Calculated properties

| Formula | Space group | Theory | Result |
|---|---|---|---|
| Cu3 Ir1 Ti4 | P4mm | MACE-MPA-0 (machine-learned potential) | polycrystalline shear modulus in the Voigt-Reuss-Hill approximation 52.39 GPa; Hill-averaged Young's modulus 140.6 GPa; elastic stiffness coefficient c11 267.1 GPa; elastic stiffness coefficient c12 61.95 GPa; elastic stiffness coefficient c13 122.3 GPa; elastic stiffness coefficient c33 190.9 GPa |
| ordered HfTe₂.₅Se₀.₅ | Pm | r2SCAN+D3(BJ) | theoretical density 7.886 g/cm^3; average distance from each atom to its closest neighbor 2.791 Å; a 5.807 Å; unit-cell edge length b 3.901 Å; cell length c 10.09 Å; conventional unit cell angle β 98.45 deg |
| Cu1 Pd1 Rh1 Ti1 | Pmmm | vdW-DF3-opt1 | electronic DOS in a window of about ±0.2 eV centered on the Fermi energy 0.252 states/eV per atom; mean Fermi velocity ⟨vF⟩ 3.393 10⁵ m/s |
| Au1 Ca2 Cu1 P2 | P6̄m2 | LAK | electronic DOS in a window of about ±0.2 eV centered on the Fermi energy 0.144 states/eV per atom |